Simulation summary

LAK on r2SCAN geometries predicts that an O atom (bonded to 2 Ga and 1 Zn; 3.11 Å from the defect) at interstitial H (charge -1; as H on metal; nearest metals Zn at 1.6 Å, Zn at 1.7 Å, Zn at 2.9 Å, Ga at 3.0 Å and Zn at 3.2 Å) in a-GaZnO (Ga:Zn = 1:2) (remark: such values missed their lab check; a learned potential made the glass; usually not the lowest form at this charge; the sign means little, as η is near 1) has a ¹⁷O C_Q of 4.89 MHz.
r2SCAN gives an O atom (bonded to 1 In, 1 Ga and 2 Zn; 1.93 Å from the defect) at an O vacancy (charge +2; the missing O was bonded to 1 Ga and 3 Zn; nearest metals Zn at 1.8 Å, Ga at 2.0 Å, Zn at 2.8 Å, Zn at 2.8 Å and In at 3.5 Å) in low-density a-InGaZnO4 (ρ = 5.24 g/cm³) (remark: not checked against measurements; a learned potential made the glass; includes a lasting rearrangement of the glass; without the cell's charged background, about 0.2 eV higher per unit of positive charge; with the core hole its sign may differ) an O 1s BE shift (initial state only) vs. mean O BE of the defect-free film of -0.31 eV and an O 1s binding energy shift in the initial-state approximation, relative to the same atom without the defect of 0.02 eV.